Computed values

Zn4Ga3B3O13 (space group P-43n) | r2SCAN meta-GGA | density 4.69 g/cm³ | energy above competing phases 79 meV/atom | cohesive energy 5.10 eV/atom
rock-salt SrTe (space group Fm-3m) | r2SCAN+rVV10 | density 4.83 g/cm³ | energy above competing phases -338 meV/atom | cohesive energy 4.26 eV/atom [measured: density = 4.83 g/cm³ (rock-salt), cohesive energy = 660 kJ/mol (heats of formation)]